First-principles data

| Crystal | Symmetry | Method | Result |
|---|---|---|---|
| CdO5Se2 | C2/c | DFT (r2SCAN) | stiffness coefficient c46 8.7 GPa |
| tantalum vanadium telluride TaVTe3 | C2/m | r²SCAN+rVV10 | stiffness coefficient c11 38.9 GPa; stiffness coefficient c12 18.0 GPa; stiffness coefficient c13 10.7 GPa; stiffness coefficient c22 76.6 GPa; stiffness coefficient c23 10.2 GPa; stiffness coefficient c33 154 GPa |
| BaRhBi intermetallic | C2/m | r²SCAN+rVV10 | stiffness coefficient c46 8.6 GPa |
| Sc3Mg2Ni3 | P63/mcm | DFT (r2SCAN) | stiffness coefficient c11 130 GPa; stiffness coefficient c12 70.4 GPa; stiffness coefficient c13 58.0 GPa; stiffness coefficient c33 125 GPa; stiffness coefficient c44 24.8 GPa |
| Y4Mg intermetallic | I4/mmm | DFT (r2SCAN) | stiffness coefficient c11 69.5 GPa; stiffness coefficient c12 15.8 GPa; stiffness coefficient c13 35.7 GPa; stiffness coefficient c33 52.1 GPa; stiffness coefficient c44 42.4 GPa; stiffness coefficient c66 23.9 GPa |
| BaSr4Ca intermetallic | C2/m | DFT (r2SCAN) | stiffness coefficient c46 -4.4 GPa |
| barium copper fluoride Ba2Cu2F7 | P-1 | DFT (r2SCAN) | stiffness coefficient c24 -11.1 GPa; stiffness coefficient c25 5.3 GPa; stiffness coefficient c26 -13.4 GPa; stiffness coefficient c34 -13.8 GPa; stiffness coefficient c35 -0.7 GPa; stiffness coefficient c36 -5.9 GPa |
| scandium tin selenide Sc5Sn3Se | P6_3/mcm | DFT (r2SCAN) | stiffness coefficient c11 177 GPa; stiffness coefficient c12 47.3 GPa; stiffness coefficient c13 36.8 GPa; stiffness coefficient c33 128 GPa; stiffness coefficient c44 49.9 GPa |